DFT results

With DFT-r2SCAN, we obtain for an In atom (bonded to 5 O at 2.06 to 2.18 Å) in a-InGaO (In:Ga = 1:5) (defect-free, quenched sample 3) (remark: such values missed their lab check, which had only other elements; a learned potential made the glass) a C_Q (e²qQ/h) of ¹¹⁵In of 254 MHz and an asymmetry η_Q of the quadrupole coupling tensor of 0.73.
With HSE06 on r²SCAN geometries, we obtain for an In atom (bonded to 5 O at 2.08 to 2.16 Å) in a-InZnO (In:Zn = 2:1) (defect-free, quenched sample 7) (remark: such values missed their lab check, which had only other elements; a learned potential made the glass) a C_Q (e²qQ/h) of ¹¹⁵In of -80 MHz.
With HSE06 on r²SCAN geometries, we obtain for an In atom (bonded to 5 O; to 6 O without the defect; 2.50 Å from the defect) at interstitial H (charge -1; as a hydroxyl; nearest metals In at 2.5 Å, In at 2.5 Å, In at 2.6 Å, In at 2.9 Å and In at 2.9 Å) in amorphous In-Zn oxide (In:Zn = 5:1) (remark: such values missed their lab check, which had only other elements; a learned potential made the glass; the structure isn't a minimum in HSE06; it may ionize in a larger cell; metals trap two of the electrons, and in HSE06 such forms are almost never as stable as charge +1; includes a lasting rearrangement of the glass) a C_Q (e²qQ/h) of ¹¹⁵In of -225 MHz.
With DFT-r2SCAN, we obtain for an In atom (bonded to 5 O at 2.01 to 2.27 Å) in a-In–Ga–Zn–O with cation ratio In:Ga:Zn = 3:1:1 (defect-free, quenched sample 7) (remark: such values missed their lab check, which had only other elements; a learned potential made the glass) a C_Q (e²qQ/h) of ¹¹⁵In of -230 MHz and an asymmetry η_Q of the quadrupole coupling tensor of 0.81.
Calculations on an In atom (bonded to 5 O; 2.99 Å from the defect) at an O vacancy with two H 3.5 and 4.1 Å away (charge 0; as two H on metals; the missing O was bonded to 1 In and 2 Ga; the metals nearest to the vacant site are Ga at 2.0 Å, In at 2.0 Å, Ga at 2.3 Å, In at 3.0 Å and In at 3.5 Å) in a-InGaO (In:Ga = 1:2) with LAK on r²SCAN geometries (remark: such values missed their lab check, which had only other elements; a learned potential made the glass) yield a C_Q (e²qQ/h) of ¹¹⁵In of 274 MHz.
Calculations on an In atom (bonded to 5 O; 2.69 Å from the defect) at interstitial H (charge -1; as a hydroxyl; nearest metals In at 2.6 Å, In at 2.7 Å, In at 2.8 Å, Zn at 3.2 Å and In at 3.2 Å) in amorphous In-Ga-Zn oxide (In:Ga:Zn = 4:1:1) with HSE06 on r²SCAN geometries (remark: such values missed their lab check, which had only other elements; a learned potential made the glass; it may ionize in a larger cell; metals trap two of the electrons, and in HSE06 such forms are almost never as stable as charge +1) yield a C_Q (e²qQ/h) of ¹¹⁵In of 202 MHz.
Calculations on an In atom (bonded to 6 O; 2.96 Å from the defect) at an O vacancy holding two H (charge 0; as two H on metals; the missing O was bonded to 1 In and 2 Ga; nearest metals Ga at 1.9 Å, Ga at 2.0 Å, In at 2.5 Å, In at 3.1 Å and In at 3.3 Å) in a-InGaO (In:Ga = 2:1) with DFT-r2SCAN (remark: such values missed their lab check, which had only other elements; a learned potential made the glass) yield a C_Q (e²qQ/h) of ¹¹⁵In of 188 MHz and an asymmetry η_Q of the quadrupole coupling tensor of 0.23.
Calculations on an In atom (bonded to 6 O at 2.15 to 2.26 Å) in a-In–Ga–Zn–O with cation ratio In:Ga:Zn = 5:1:3 (defect-free, quenched sample 6) with DFT-r2SCAN (remark: such values missed their lab check, which had only other elements; a learned potential made the glass; the sign means little, as η is near 1) yield a C_Q (e²qQ/h) of ¹¹⁵In of -114 MHz and an asymmetry η_Q of the quadrupole coupling tensor of 0.93.